Calculations on the reaction SiHCl3* → SiHCl2* + Cl* on Ru/Si-terminated CsCl-type RuSi(110) precovered with 2.1 tmm per nm² (0.97 nm² cell, tmm: trimethylenemethane) with harmonic transition-state theory on RPBE//rev-vdW-DF2 (remark: it may split as it lands; the reactant is unbound in this method, so this means little) yield a log₁₀ of the forward rate constant kf (s⁻¹) at 200 °C of 0.3, a log₁₀ of the forward rate constant kf (s⁻¹) at 300 °C of 2.3 and a log₁₀ of the forward rate constant kf (s⁻¹) at 400 °C of 3.8. Calculations on the reaction Al(EtCp)(CH3)2* → Al(EtCp)(CH3)* + CH3* on Al-terminated Ni2Al3(10-11) with harmonic transition-state theory on optB88-vdW//rev-vdW-DF2 (remark: the same calculation in rev-vdW-DF2 missed its lab check on barriers; an adsorbate's ring lies on the surface, and has nearly left its metal; the saddle has no imaginary mode on a rigid slab; the saddle is mainly another motion than the bond's breaking; further bonds break past the saddle) yield a log₁₀ of the forward rate constant kf (s⁻¹) at 200 °C of 10.2, a log₁₀ of the forward rate constant kf (s⁻¹) at 300 °C of 10.5, a log₁₀ of the forward rate constant kf (s⁻¹) at 400 °C of 10.7 and a log₁₀(k_−1/s⁻¹), reverse step, per site with θ = 1 for each reacting adsorbate, T = 300 °C of 8.6. Calculations on the step in which adsorbed RuCl2(CO)3 and adsorbed AlH3 react to give adsorbed RuCl(CO)3 and adsorbed AlH3Cl on Al/Ru-terminated RuAl(110) with harmonic transition-state theory on optB88-vdW//rev-vdW-DF2 (remark: the same calculation in rev-vdW-DF2 missed its lab check on barriers; a much lower path may exist; the path's real top is probably higher; only an estimate, as no saddle converged) yield a log10 of the forward rate constant in s⁻¹ at 200 °C, per site at unit coverages of -8.3, a log10 of the forward rate constant in s⁻¹ at 300 °C, per site at unit coverages of -4.5, a log10 of the forward rate constant in s⁻¹ at 400 °C, per site at unit coverages of -1.8 and a log₁₀(k_−1/s⁻¹), reverse step, per site with θ = 1 for each reacting adsorbate, T = 300 °C of -6.7. With harmonic transition-state theory on optB88-vdW//rev-vdW-DF2, we obtain for Al(CH3)3* → Al(CH3)2* + CH3* on CH3-precovered (7.9 nm⁻²) Al/Rh-terminated RhAl(110) (surface cell area 1.01 nm²) (remark: the same calculation in rev-vdW-DF2 missed its lab check on clean surfaces' barriers; an adsorbed state may be short-lived; the barrier may be too high, as the path starts above the reactants' lowest state) a log₁₀ of the forward rate constant kf (s⁻¹) at 200 °C of -10.3, a log₁₀ of the forward rate constant kf (s⁻¹) at 300 °C of -6.9 and a log₁₀ of the forward rate constant kf (s⁻¹) at 400 °C of -4.5. With harmonic transition-state theory on optB88-vdW//rev-vdW-DF2, we obtain for the reaction BH3* → BH2* + H* on Rh(100) (remark: the same calculation in rev-vdW-DF2 missed its lab check on barriers) a log₁₀ of the forward rate constant kf (s⁻¹) at 200 °C of 13.0, a log₁₀ of the forward rate constant kf (s⁻¹) at 300 °C of 13.1, a log₁₀ of the forward rate constant kf (s⁻¹) at 400 °C of 13.1, a log₁₀(k_−1/s⁻¹), reverse step, per site with θ = 1 for each reacting adsorbate, T = 300 °C of 8.8 and a log10 of the reaction probability per incident gas molecule at 300 °C of 0.0. Calculations on Mo–Br bond scission of MoBr* to Mo* + Br* over Mo(111) with harmonic transition-state theory on optB88-vdW//rev-vdW-DF2 (remark: the same calculation in rev-vdW-DF2 missed its lab check on barriers; only an estimate, as no saddle converged) yield a log₁₀ of the forward rate constant kf (s⁻¹) at 200 °C of 9.3, a log₁₀ of the forward rate constant kf (s⁻¹) at 300 °C of 9.9, a log₁₀ of the forward rate constant kf (s⁻¹) at 400 °C of 10.3 and a log₁₀(k_−1/s⁻¹), reverse step, per site with θ = 1 for each reacting adsorbate, T = 300 °C of 9.8. Calculations on SiH3CH3_ad → CH3_ad + SiH3_ad on Cl-precovered Mo3Si(110) (Si-term., 8.9 Cl_ad/nm²) (surface cell area 1.35 nm²) with harmonic transition-state theory on r2SCAN+rVV10//rev-vdW-DF2 (remark: the same calculation in rev-vdW-DF2 missed its lab check on clean surfaces' barriers; the layer rearranges into a higher form than its reference, and a lower one may exist) yield a log₁₀ of the forward rate constant kf (s⁻¹) at 200 °C of -22.9, a log₁₀ of the forward rate constant kf (s⁻¹) at 300 °C of -17.3, a log₁₀ of the forward rate constant kf (s⁻¹) at 400 °C of -13.4, a log₁₀(k_−1/s⁻¹), reverse step, per site with θ = 1 for each reacting adsorbate, T = 300 °C of -0.3 and a log10(sr) at 300 °C, with sr the reactive sticking coefficient without blocking by the layer of -29.7. With harmonic transition-state theory on r2SCAN+rVV10//rev-vdW-DF2, we obtain for BH3* → BH2* + H* on Ru(10-15) with 2.4 Me-amd per nm² (1.69 nm² cell, Me-amd: N,N'-dimethylacetamidinate) (remark: the same calculation in rev-vdW-DF2 missed its lab check on clean surfaces' barriers) a log₁₀ of the forward rate constant kf (s⁻¹) at 200 °C of 12.5, a log₁₀ of the forward rate constant kf (s⁻¹) at 300 °C of 12.6, a log₁₀ of the forward rate constant kf (s⁻¹) at 400 °C of 12.7 and a log₁₀(k_−1/s⁻¹), reverse step, per site with θ = 1 for each reacting adsorbate, T = 300 °C of 8.0.